Computed values

Formula; Symmetry; System; Method; Remark; Density of states within about 0.4 eV of the Fermi level [states/eV per atom]
NbV2; Fd-3m; neutral point defect v(Nb), 24-atom cell; r²SCAN+SOC; doubtful: the average over energy may be far from the value at the Fermi level itself, and can even change the other way; 1.243
Nb3As2P; Imm2; neutral point defect V(Nb) (site 2 of 4), 36-atom cell; HSE12; -; 0.285